Formula; Space group; Theory; Computed band gap [eV]; experiment
hexagonal tin disulfide; #194; rev-vdW-DF2; 0.00; SnS2 (P-3m1): band gap = 2.22 eV (single crystal, n-type, grown by chlorine vapor transport)